Calculations on RbLu2F7 (space group Fd-3m) with DFT (PBE) yield a density of 5.73 g/cm³, an energy above competing phases of 39 meV/atom and a cohesive energy of 5.49 eV/atom. Calculations on Mg2MnO3 (space group P2/c) with hybrid DFT (HSE06) yield a volume of 10 Å³ per atom.